First-principles data

| formula | theory | result |
|---|---|---|
| Si(111) with mixed As/CH3/Sb termination (1/3 ML each) under +1.4% strain | PBEsol | grafting reaction energy -0.312 eV per site |
| 1:1:1 Cl/F/H-terminated diamond (111) surface (ε = +2%) | PBEsol | grafting reaction energy 0.816 eV per site |
| Si(111) with mixed H/P/SH termination (1/3 ML each) under +0.5% strain | VASP (PBE) | grafting reaction energy -0.140 eV per site; ionization energy 4.99 eV; E_ea 4.45 eV |
| −0.5%-strained 3C-SiC(111) with 66.7% H and 33.3% Cl coverage on its C face | PBEsol | grafting reaction energy 0.283 eV per site |
| ⅔ CN + ⅓ As on the C face of 3C-SiC(111) at −3% strain | Our DFT code (LDA) | grafting reaction energy 0.349 eV per site; ionization energy 9.80 eV; E_ea 8.72 eV |
| 1:1:1 Cl/N/NC-terminated Ge(111) surface | PBEsol | grafting reaction energy 0.848 eV per site |
| Ge(111) with 1/3 ML each of Cl, F and N under −2% strain | Our DFT code (LDA) | grafting reaction energy 0.678 eV per site; ionization energy 5.95 eV; E_ea 5.95 eV |
| ⅔ H + ⅓ Br on Si(111) at −1.5% strain | PBEsol | grafting reaction energy -0.258 eV per site |
| Si(111) surface functionalized with an equimolar mixed monolayer of As, CF3 and SiH3 | VASP (PBE) | grafting reaction energy 0.0841 eV per site; ionization energy 5.31 eV |
| ⅔ CN + ⅓ SiH3 on the C face of 3C-SiC(111) at −0.5% strain | Our DFT code (LDA) | grafting reaction energy 0.826 eV per site; ionization energy 8.37 eV; E_ea 7.09 eV |
| CN-terminated Si(111) at a strain of −1% | VASP (PBE) | grafting reaction energy 0.114 eV per site; ionization energy 8.84 eV; E_ea 8.36 eV |
| 3C-SiC(111) Si face with a mixed CN/Br (2:1) termination | Our DFT code (LDA) | grafting reaction energy -0.0519 eV per site; ionization energy 9.38 eV; E_ea 8.07 eV |
| Si-face 3C-SiC(111) terminated with 2/3 ML CN and 1/3 ML Cl under −3% strain | VASP (PBE) | grafting reaction energy 0.246 eV per site; ionization energy 9.33 eV; E_ea 8.21 eV |
| Ge(111) surface with 2/3 ML CF3 and 1/3 ML Sb | PBEsol | grafting reaction energy 0.277 eV per site |
| ⅓ CCH + ⅓ H + ⅓ N on the C face of 3C-SiC(111) | Our DFT code (LDA) | grafting reaction energy -0.367 eV per site; ionization energy 5.19 eV; E_ea 3.87 eV |